{"compound": "Ga2SeS", "space_group": "P63mc", "system": "neutral Se-on-Ga antisite (next to 1 Ga and 3 Se), under -1.5% of biaxial strain in the (0001) plane, 32-atom cell", "method": "PBE+D3(BJ)", "mean outward shift of the defect site's first shell of neighbours [Å]": 0.241, "largest shift of a host atom [Å]": 1.164}
{"compound": "B1 ScN", "system": "neutral N monovacancy, Sc-rich limit, 32-atom supercell", "method": "GGA-PBE", "defect formation energy [eV]": -0.54}